Computed values

Formula & Case & Functional & Remark & Result \\
\hline
(110)-oriented silicon with hydrogen surface termination outside the reaction site & band of the umbrella of CH3 bonded to Si (one mode per cell) at the reacting site after the step SiH3CH3(g) → SiH2CH3* + H* (at two bonded surface atoms (bare Si and bare Si)), cell covering 1.3 square nanometres & DFT-PBEsol & the product may have lower forms & vibrational frequency in the harmonic approximation 1205 1/cm \\
amorphous SiO2 with 4.1 OH per nm² & band of the bend of OH bonded to Si (mixed with the Si-O stretch of OH bonded to Si; motion of the slab's own bonds; the higher in wavenumber of 2 such; 2 modes per cell) at the reacting site before the step O-H* + O-SiCl3* → (O)2SiCl2* + HCl (earlier: SiCl4 binds at O-H and loses Cl as HCl), 1.5 nm² cell & r²SCAN+rVV10 & such values missed their lab check in r2SCAN+rVV10; one small patch, and a learned potential made the glass & harmonic vibrational frequency (intensity-weighted average) 1045 1/cm; harmonic wavenumber with deuterium substituted for hydrogen 940 1/cm \\